Calculated properties

With r2SCAN meta-GGA, we obtain for Al2 Mg3 Ni3 in P4/mmm, tetragonal a shear modulus μ of 56 GPa and a Young's modulus (Y) of 138 GPa. Calculations on Te4 Zr3 in P6₃/m, hexagonal with r2SCAN meta-GGA yield a shear modulus μ of 30 GPa and a Young's modulus (Y) of 74 GPa. Calculations on Al2 Co1 Ru2 Ti1 in P3m1, trigonal with r2SCAN meta-GGA yield a shear modulus μ of 122 GPa and a Young's modulus (Y) of 305 GPa. With r2SCAN meta-GGA, we obtain for RhPtGe2 in P21/m a shear modulus μ of 81 GPa and a Young's modulus (Y) of 211 GPa. Calculations on CuSi2P3 in Imm2 with r2SCAN meta-GGA yield a shear modulus μ of 64 GPa and a Young's modulus (Y) of 159 GPa. With r2SCAN meta-GGA, we obtain for Al8 As2 Cs1 Os8 Ru8 Ti6 in P4/mmm, tetragonal a shear modulus μ of 71 GPa and a Young's modulus (Y) of 179 GPa. With r2SCAN meta-GGA, we obtain for As5 Hf4 Si3 in Pm, monoclinic a shear modulus μ of 85 GPa and a Young's modulus (Y) of 208 GPa. Calculations on Ni2 Pd4 Pt3 in I4/mmm, tetragonal with r2SCAN meta-GGA yield a shear modulus μ of 77 GPa and a Young's modulus (Y) of 205 GPa.